Simulation summary

the gas-phase dissociative ionization e⁻ + GeMe3(StBu) → GeMe2(StBu) + CH3⁺ + 2 e⁻ was studied in r²SCAN-D4//ωB97X-D3(BJ) (remark: not checked against measurements), where its thermodynamic threshold energy at 0 K equals 13.15 eV. Within r²SCAN-D4//ωB97X-D3(BJ), the electron-attachment-induced cleavage of vapor-phase SiH3(NH2) into neutral SiH2(NH2) and the atomic hydrogen anion (remark: not checked against measurements) is found to have a thermodynamic threshold energy at 0 K of 2.95 eV.